Computed values

## La2GeS (I41/amd), temperature: 300, bands: hse06
derived from Boltzmann transport at a constant relaxation time (r2SCAN's bands fitted to HSE06's, with spin-orbit coupling), and from Boltzmann transport with scattering in proportion to the density of states (r2SCAN's bands fitted to HSE06's, with spin-orbit coupling) results
Seebeck coefficient without doping at 300 K on which both models agree: -4 μV/K

## Tl3LaS3 (R-3)
HSE06 hybrid DFT results
calculated band gap: 2.10 eV

## Ti9Ge2N8 (P-3m1)
r2SCAN meta-GGA results
width of the hyperbolic range of photon energy: 0.00 eV
chroma C*: 14
lightness L*: 79
redness a*: 1
yellowness b*: 14
least plasma energy over polarisations: 2.38 eV

## Mg2LiSbP (Cmcm), (111)-oriented surface
r2SCAN+rVV10 results
surface energy: 0.60 J/m²

## NaCuIn2Te4 (I-4), temperature: 600, bands: hse06, carriers: holes, doping: 19
perturbation theory (r2SCAN) results
electronic permittivity, as AMSET was given it: 8.8

## MgSb2 (I4122), temperature: 300
r2SCAN+rVV10 results
lattice thermal conductivity in its best direction at 300 K by the Boltzmann equation in r2SCAN: 4.25 W/(m K)
mean lattice thermal conductivity with one isotope of each element at 300 K by the Boltzmann equation in r2SCAN: 3.52 W/(m K)
share of the heat-carrying phonons' scattering that is by four-phonon collisions at 300 K by the Boltzmann equation in r2SCAN: 11.0 %
free path beyond which half of the heat is carried at 300 K by the Boltzmann equation in r2SCAN: 53.0 nm
lattice thermal conductivity along a at 300 K by the Boltzmann equation in r2SCAN: 3.10 W/(m K)
lattice thermal conductivity along b at 300 K by the Boltzmann equation in r2SCAN: 3.10 W/(m K)

## CsSb3O8 (P-3m1)
r2SCAN meta-GGA results
volume: 18.7 Å³ per atom

## Sr2LiAs (R3m)
r2SCAN+rVV10 results
spin polarisation of the current, negative for the minority spin: 0.00 %
root-mean-square Fermi velocity: 2.43 10⁵ m/s
lowest plasma frequency of any direction: 0.21 eV
highest plasma frequency of any direction: 0.47 eV